Computed values

Ba2ZrNbO6 (space group P4/mmm), +1% uniaxial deformation along [100] | MACE-MPA-0 (machine-learned potential) | volume: 15 Å³/atom
ordered AlP0.8As0.2 (space group I-4), -2% (001) biaxial strain | r2SCAN meta-GGA | volume: 21 Å³/atom